First-principles data

Within SOGGA11-X, rhombohedral KNaLiAu3P2 in R3m is found to have a calculated band gap of 2.11 eV. Within mBEEF, cubic titanium monoxide in Fm-3m is found to have a density of states within about 0.2 eV of the Fermi level of 0.630 states/eV per atom, a mean Fermi velocity of 5.746 10⁵ m/s and an energy relative to the P-62m structure of 342.8 meV/atom.